At the PBEsol ΔSCF on r2SCAN geometries level, Nb on Hf's site next to interstitial O in monoclinic HfO2 (space group P21/c) (charge -1, atom: Nb with 8 O at 1.94 to 2.44 Å, part of the defect) (remark: such values missed their lab check, which had only other elements) shows a Nb 3d core-level binding energy shift relative to substitutional Nb on the Hf site in charge state +1 of -0.76 eV.